## rhombohedral FrKCl2 [No. 166]
vdW-DF2 results
remark: without LO-TO splitting
highest zone-center phonon: 146 cm-1

## orthorhombic ruthenium diboride
r2SCAN results
remark: without LO-TO splitting
highest zone-center phonon: 833 cm-1